Calculated properties

## NbVAl2 [I4/mmm, No. 139]
r²SCAN results
volume: 15.5 Å³ per atom